LaYFe2C4 [P1, No. 1], 1:1 superlattice by HSE06 hybrid DFT -> net magnetization 0.4 μ_B/atom
Sn2MoWO8 [Imm2], 1 + 1 superlattice by WC -> net magnetization 0.3 μ_B/atom
Ti4CrWAl4 [P4/m, No. 83] by GGA-PBEsol -> net magnetization 0.3 μ_B/atom
Ti2ZnCdMg4 [P4/mmm, No. 123], 1:1 superlattice by DFT-LDA (remark: not the ground state) -> net magnetization 0.0 μ_B/atom
ZrMnGaC [P-6m2, No. 187] by r2SCAN meta-GGA -> net magnetization 0.6 μ_B/atom
Co2Al2SiGe [P4mm, No. 99], 1:1 superlattice by PBEsol+SOC (remark: doubtful) -> net magnetization 0.1 μ_B/atom
MnCdSe2 [P-3m1, No. 164], 1:1 superlattice by HSE06 hybrid DFT -> net magnetization 1.2 μ_B/atom
PrNi2In [Pmma, No. 51] by MS-PBEl -> net magnetization 0.5 μ_B/atom
Sc3TiNiPt [P4/mmm, No. 123], 1:1 superlattice by r2SCAN meta-GGA (remark: doubtful: the cell isn't fully relaxed) -> net magnetization 0.0 μ_B/atom
Gd2SbO2 [I4/mmm, No. 139] by GGA-PBEsol -> net magnetization 2.8 μ_B/atom
FePtAuCu [I-4m2, No. 119] by GGA-PBEsol -> net magnetization 0.9 μ_B/atom
Zr4CoRh [P4/mmm, No. 123], 1:1 superlattice by DFT-LDA -> net magnetization 0.0 μ_B/atom
Co2NiPtCu6 [Pm, No. 6] by r2SCAN meta-GGA -> net magnetization 0.3 μ_B/atom
Sc4Mn4Si3Ge [Pm, No. 6] by HSEsol -> net magnetization 1.3 μ_B/atom
Mg4Co2Zn3Cd3 [R-3m, No. 166], 1:1 superlattice by HSE03 -> net magnetization 0.3 μ_B/atom
Mn2NiPdAl4 [Pmmm], 1 + 1 superlattice by BEEF-vdW -> net magnetization 0.5 μ_B/atom
PbFCl-type NdSeF by r2SCAN0 -> net magnetization 1.0 μ_B/atom
VPt2Ga [P63/mmc, No. 194] by HSE06 hybrid DFT -> net magnetization 0.6 μ_B/atom
Mn2Cu5Ni5 [Pmc21, No. 26], 2:2 superlattice by HISS -> net magnetization 1.1 μ_B/atom
MnPtSe4 [C2/m, No. 12] by HSE03 -> net magnetization 0.5 μ_B/atom
half-Heusler TmPtSb by DFT-LDA -> net magnetization 0.5 μ_B/atom
Y2MoO2 [I4/mmm, No. 139] by r2SCAN meta-GGA -> net magnetization 0.8 μ_B/atom
K2FeRuO6 [Fm-3m, No. 225], 1:1 superlattice by BLYP+SOC -> net magnetization 0.3 μ_B/atom
Mn2FeIr2CoAl2 [P-4m2, No. 115] by r2SCAN meta-GGA -> net magnetization 1.4 μ_B/atom
Fe4InGa [P-3m1, No. 164], 1:1 superlattice by r2SCAN meta-GGA -> net magnetization 1.7 μ_B/atom
NpO2F2, sheet by HSE03 -> net magnetization 0.2 μ_B/atom
BaSrEuBi2 [P2/m, No. 10], 1:1 superlattice by r2SCAN+SOC -> net magnetization 1.4 μ_B/atom
Zr4Mn3Rh [P4/mmm] by r2SCAN meta-GGA -> net magnetization 0.8 μ_B/atom
ScFeSiSe [C2/m, No. 12], 2:2 superlattice by HSE06 hybrid DFT -> net magnetization 0.7 μ_B/atom
Ru2Co2Cu2AlGa [P4mm, No. 99], 1:1 superlattice by r2SCAN meta-GGA -> net magnetization 0.5 μ_B/atom
MnRuAs4 [P2/m, No. 10] by MS-PBEl -> net magnetization 0.4 μ_B/atom
MnCo3Ga2 [Cmmm, No. 65] by WC -> net magnetization 0.7 μ_B/atom